Simulation summary

Crystal & Space group & Functional & Result \\
\hline
Gd$_{2}$IrLiO$_{6}$ & P2$_{1}$/c & DFT (r2SCAN) & states at the Fermi level 0.066 per eV per atom \\
RbNa5Te3 & Cmcm & r2SCAN+rVV10 & mean Bader charge (Rb) 0.80 e; mean Bader charge (Na) 0.82 e; mean Bader charge (Te) -1.63 e \\
GaMg$_{12}$Pd$_{6}$ & R$\bar{3}$ & DFT (r2SCAN) & mean Bader charge (Mg) 1.44 e; mean Bader charge (Pd) -2.65 e; mean Bader charge (Ga) -1.34 e \\
MnO$_{4}$SnZn & P4$_{1}$22 & r2SCAN+U & nearest neighbours (Sn–O) 1.98 Å; nearest neighbours (Zn–O) 2.11 Å; nearest neighbours (Mn–O) 2.16 Å \\
ordered HfSb$_{0.25}$As$_{0.5}$P$_{0.25}$ & P$\bar{6}$m2 & DFT (r2SCAN) & mean Bader basin volume (Hf) 14.4 Å³; mean Bader basin volume (Sb) 30.4 Å³; mean Bader basin volume (As) 24.8 Å³; mean Bader basin volume (P) 24.6 Å³ \\
BiSb$_{4}$Sn$_{5}$ & I4/mmm & r2SCAN+rVV10 & mean Bader charge (Sn) 0.33 e; mean Bader charge (Bi) -0.18 e; mean Bader charge (Sb) -0.37 e \\
As$_{2}$BaIn$_{2}$O$_{7}$ & R32 & DFT (r2SCAN) & volume 20.1 Å³/atom \\
Fe14CoGe & Cmmm & DFT (r2SCAN) & plasma frequency 4.40 eV; rms Fermi velocity 4.33 ×10⁵ m/s; resistivity times mean free path 14.0 ×10⁻¹⁶ Ω m²; lowest plasma frequency 4.24 eV; highest plasma frequency 4.60 eV; resistivity times mean free path along best axis 11.9 ×10⁻¹⁶ Ω m² \\
ordered Cs$_{0.5}$Na$_{0.5}$SH & I4/m & DFT (r2SCAN) & field gradient Vzz (Cs) 2.82 ×10²¹ V/m²; field gradient's asymmetry (Cs) 0.00; quadrupole coupling size (Cs) 0.234 MHz; highest NQR line (Cs) 0.050 MHz; field gradient Vzz (Na) -0.67 ×10²¹ V/m²; field gradient's asymmetry (Na) 0.00 \\
AgCaNi & Imma & DFT (r2SCAN) & absorption of a small sphere in water (400 to 700 nm) 21 μm²/μm³; absorption of a small sphere in water (700 to 1350 nm) 5.3 μm²/μm³ \\
CrB-type NdPt & - & DFT (r2SCAN) & plasma frequency 5.25 eV; rms Fermi velocity 6.39 ×10⁵ m/s; resistivity times mean free path 11.8 ×10⁻¹⁶ Ω m²; lowest plasma frequency 4.09 eV; highest plasma frequency 6.07 eV; resistivity times mean free path along best axis 8.95 ×10⁻¹⁶ Ω m² \\
As$_{2}$CoLaNi & I$\bar{4}$m2 & DFT (r2SCAN) & largest spin moment within a sphere 1.42 μB \\
Bi$_{4}$GeSc$_{5}$ & I4/m & r2SCAN+rVV10 & mean Bader basin volume (Sc) 12.6 Å³; mean Bader basin volume (Ge) 34.5 Å³; mean Bader basin volume (Bi) 39.6 Å³ \\
C$_{11}$H$_{19}$N$_{3}$O$_{6}$ & P$\bar{1}$ & r2SCAN+rVV10 & energy above hull 133 meV/atom; cohesive energy 4.58 eV/atom; density 1.50 g/cm³ \\
Cl$_{4}$Cu$_{2}$FrLi & I222 & r2SCAN+rVV10 shifted to the HSE06 gap & onset of direct absorption at 1 per μm 4.85 eV; calculated onset above band gap 0.92 eV; onset of direct absorption at 10 per μm 5.12 eV; direct absorption at 589 nm 0.00 per μm; efficiency of an ideal solar cell 0.5 μm thick by direct absorption 0.0 % \\
Al$_{5}$HfRh & P4/mmm & DFT (r2SCAN) & electrons per atom (filled shells, Hf 5d) 3.5; band centre from the Fermi level (filled shells, Hf 5d) -2.89 eV; electrons per atom (filled shells, Rh 4d) 8.6; band centre from the Fermi level (filled shells, Rh 4d) -3.79 eV; electrons per atom (filled shells, Al 3p) 2.1; band centre from the Fermi level (filled shells, Al 3p) -4.04 eV \\